First-principles data

At the TASK level, AlCoMoTi (F-43m) shows a density of states within about 0.4 eV of the Fermi level of 0.387 states/eV per atom, a spin polarisation near the Fermi level of 53.32 % and a largest spin moment on one atom of 1.772 μB.
At the HSE03 level, the (100) surface of YRu2CP (Cmcm) (3.7 Å film) shows a density of states within about 0.2 eV of the Fermi level of 0.355 states/eV per atom.
According to r2SCAN+rVV10, lithium on the tin site (LiSn) in 1T-SnSe2 (P-3m1) (1 in every 9 substituted) has a substitution energy of 1.76 eV.
At the HSE06 level, CuLi4NBr2(100) (Immm) (7.3 Å thick layer) (remark: doubtful: it includes the strain energy of another functional's geometry) shows a surface energy of 0.69 J/m2.
At the r2SCANh level, neutral hydrogen in an interstitial position (H_i) in WSTe (P-6m2) (supercell size: 24 atoms) shows a computed gap between filled and empty levels of 0.000 eV.
According to r²SCAN, MoW5(100) (C2/m) (18.9 Å thick layer) has a surface energy of 4.35 J/m2.
At the LDA level, the (001) surface of Zr8Cu (I4/mmm) (8.4 Å film) (remark: doubtful: it includes the strain energy of another functional's geometry) shows a surface energy of 1.76 J/m2.
According to r²SCAN, a neutral La vacancy in LaScPd6 (P4/mmm) (32-atom cell) has a density of states within about 0.4 eV of the Fermi level of 0.597 states/eV per atom.